DFT results

compound; space group; case; functional; remark; result
WMoTe4; P-6m2; -2.25% biaxial strain in the (0001) plane, other dimensions held; rev-vdW-DF2; -; "harmonic mean of the directional hole effective masses 0.549 m_0; total energy per atom referenced to zero strain 13.67 meV/atom; half-trace of the in-plane stress tensor (compression negative) -3.944 GPa"
monoclinic ordered Sn0.5GeSi1.5N4; Pm, #6; at 5 GPa; SCAN; doubtful; harmonic mean of the directional hole effective masses 1.740 m_0